HSE06 gives tetragonal (P42/nmc) Hf0.5Zr0.5O2 with Sr on 6.25% of the cation sites and Nb on 12.5% of the cation sites (stress-free, one quasi-random Hf13Zr13Nb4Sr2O64 cell) (remark: not checked against measurements; the tetragonal cell is distorted, and is tetragonal only on average) an average high-frequency dielectric constant ε_∞ of 4.54. PBEsol gives tetragonal (P42/nmc) Hf0.5Zr0.5O2 with Al on 3.12% of the cation sites and P on 3.12% of the cation sites (stress-free, one quasi-random Hf15Zr15AlPO64 cell) (remark: not checked against measurements; the tetragonal cell is distorted, and is tetragonal only on average; the cell is held, and may deform if free) an average high-frequency dielectric constant ε_∞ of 5.24. PBEsol predicts that tetragonal (P42/nmc) Hf0.5Zr0.5O2:Al,Cl with Al at a cation-site fraction of 6.25% and Cl at an anion-site fraction of 3.12% (cell and ions relaxed to zero stress, single Hf15Zr15Al2O62Cl2 SQS cell) (remark: not checked against measurements; the tetragonal cell is distorted, and is tetragonal only on average; the cell is held, and may deform if free) has an average high-frequency dielectric constant ε_∞ of 5.25. LDA gives HfO2:Mg,Nb (3.12 and 6.25 cat%, respectively) in the monoclinic P21/c phase (cell and ions relaxed to zero stress, single Hf29Nb2MgO64 SQS cell) (remark: not checked against measurements) an average high-frequency dielectric constant ε_∞ of 5.08. LDA predicts that polar orthorhombic (Pca21) HfO2 with La on 12.5% of the cation sites and Mo on 6.25% of the cation sites (cell and ions relaxed to zero stress, single Hf26La4Mo2O64 SQS cell) (remark: not checked against measurements) has an average high-frequency dielectric constant ε_∞ of 5.40.